DFT results

Within r²SCAN, TaNi₄Al₃ (R3̄m, No. 166) is found to have a square root of the Fermi-surface average of v_F² of 3.39 10⁵ m/s, an intraband plasma frequency for a-axis polarisation of 3.59 eV, a b-axis plasma frequency of 3.59 eV and a c-axis plasma energy ħω_p of 3.61 eV.